Calculated properties

1. rhombohedral KGeI3 in R3m, no. 160, in the TlGeI3 lattice: DFT (LDA) directionally averaged hole effective mass (harmonic mean) 0.109 m₀
2. monoclinic Ge5Si7 in Cm, no. 8, under biaxial strain of -0.5% in the (001) plane: DFT-PBEsol directionally averaged hole effective mass (harmonic mean) 0.164 m₀
3. tetragonal Sr2ScNbO6 in P4/mmm, no. 123: DFT-PBEsol (remark: doubtful) directionally averaged hole effective mass (harmonic mean) 1.399 m₀
4. rhombohedral ordered InSe0.75S0.25 in R3m, no. 160, at a pressure of 1 GPa: r²SCAN+D3(BJ) directionally averaged hole effective mass (harmonic mean) 0.182 m₀
5. orthorhombic GeO in Cmc21, no. 36, at a pressure of 4 GPa: rev-vdW-DF2 directionally averaged hole effective mass (harmonic mean) 1.200 m₀
6. BiSeI in Pnma, -0.8% uniaxial strain along [010]: PBE+D3(BJ) (remark: doubtful) directionally averaged hole effective mass (harmonic mean) 0.585 m₀
7. orthorhombic ordered Sn0.75Si0.25O2 in Cmmm, no. 65, uniaxial ε_[001] = +3%, ε_⊥ = 0: DFT-PBE directionally averaged hole effective mass (harmonic mean) 1.639 m₀, ΔE vs. the undeformed cell 12.28 meV/atom, axial stress under uniaxial loading (tensile positive) 11.56 GPa
8. monoclinic GeSi2N4 in P21/m, no. 11, uniaxial [001] strain of +1.6%: GFN1-xTB (tight binding) directionally averaged hole effective mass (harmonic mean) 2.192 m₀, ΔE vs. the undeformed cell 1.984 meV/atom, axial stress under uniaxial loading (tensile positive) 3.387 GPa
9. orthorhombic ordered W0.5Mo0.5O3 in Pmma, no. 51, under biaxial strain of -1% in the (100) plane: DFT-PBE (remark: doubtful: the gap is so narrow that the bands may be inverted) directionally averaged hole effective mass (harmonic mean) 1.653 m₀
10. ordered Sb2Se1.5Te1.5, ultrathin sheet, isotropic in-plane strain of -3%: DFT (LDA) directionally averaged hole effective mass (harmonic mean) 0.197 m₀
11. cubic perovskite KNbO3: DFT-r2SCAN (remark: doubtful) directionally averaged hole effective mass (harmonic mean) 1.503 m₀
12. MoO3 in Ama2: DFT (LDA) (remark: doubtful) directionally averaged hole effective mass (harmonic mean) 2.801 m₀
13. MgCd2ZnTe4 in Cm, +0.5% uniaxial strain along [001]: DFT-PBE directionally averaged hole effective mass (harmonic mean) 0.211 m₀, ΔE vs. the undeformed cell 0.082 meV/atom, axial stress under uniaxial loading (tensile positive) 0.205 GPa
14. NaIO2H2 in Cmcm: vdW-DF2 (remark: doubtful) directionally averaged hole effective mass (harmonic mean) 1.068 m₀
15. trigonal Ba2SrSi6N2O12 in P3, no. 143, at a pressure of 12 GPa: DFT-r2SCAN directionally averaged hole effective mass (harmonic mean) 2.024 m₀
16. tetragonal AgCuAl2Se4 in I-4, no. 82: DFT-PBE directionally averaged hole effective mass (harmonic mean) 0.375 m₀